formula  symmetry  case  theory  remark  surface energy per unit area [J/m2]  observed
trigonal AlB2P3  P3m1, No. 156  (11-20) slab, 3.4 Å thick film  DFT (PBEsol)  doubtful: it includes the strain energy of another functional's geometry  0.79  -
Fe3Co2  I4/mmm  (001) surface, 21.1 Å film  PET-OMat-S (machine-learned potential)  -  2.69  -
monoclinic Mg2Zn  C2/m, No. 12  (001) slab, 7.1 Å thick film  DFT-LDA  doubtful: it includes the strain energy of another functional's geometry  0.98  -
GaAl2As3  Imm2  (100) surface, 12.1 Å film  DFT (r2SCAN)  -  0.82  -
MoPt2-type VNi2  -  (110) slab, 10.2 Å thick film  DFT (r2SCAN)  doubtful: it includes the strain energy of another functional's geometry  2.48  -
monoclinic HfZrO4  P21, No. 4  (001) slab, 10.5 Å thick film  DFT (PBEsol)  -  2.61  -
orthorhombic CaBi2  Cmcm, No. 63  (001) slab, 4.5 Å thick film  PET-OMat-S (machine-learned potential)  -  0.41  -
orthorhombic RbNaLi2O2  Pmn21, No. 31  (100) slab, 5.2 Å thick film  DFT (PBE)  doubtful: it includes the strain energy of another functional's geometry  0.37  -
rhombohedral Cd5SeTe4  R3m, No. 160  (11-20) slab, 9.2 Å thick film  SevenNet-0 (machine-learned potential)  -  0.16  -
orthorhombic NbW  Cmmm, No. 65  (100) slab, 8.0 Å thick film  DFT (PBE)  doubtful: it includes the strain energy of another functional's geometry  3.22  -
hexagonal WO3  P6/mmm  (11-20) surface, 12.3 Å film  DFT (PBE)  doubtful: it includes the strain energy of another functional's geometry  1.22  -
NiSi2  Fm-3m  (111) surface, 6.2 Å film  DFT (PBE)  doubtful: it includes the strain energy of another functional's geometry  1.07  -
hexagonal Laves phase NbFe2  -  (10-10) slab, 8.1 Å thick film  MEAM (force field)  -  2.50  -
fcc Al  -  (001) slab, 16.1 Å thick film  r2SCAN+D3(BJ)  -  1.40  Al (Fm-3m): mean surface energy 1.14 J/m² (at 23-32% of melting temperature, possibly oxidized surface, void annealing)
β-LiGaO2  -  (100) slab, 13.5 Å thick film  DFT (PBEsol)  -  1.37  -
AuCuSn2  P312  (11-20) surface, 7.3 Å film  DFT (PBEsol)  -  0.84  -